Calculated properties

Calculations on interstitial Ti in 4H-SiC (P63mc) (4H polytype, charge +1, spin 3/2, about C3v symmetry, nucleus: C with 4 Si at 1.79 to 1.89 Å, 4.0 Å from the atom with the most spin, mean of 3 alike) with DD-PBE0 on HSE06 geometries yield a ¹³C isotropic hyperfine parameter a<sub>iso</sub> of 3.80 MHz, a b(¹³C) (where A∥ = a + 2b) of 0.56 MHz and a spin density integrated over the atom's Voronoi cell of 0.013 electrons.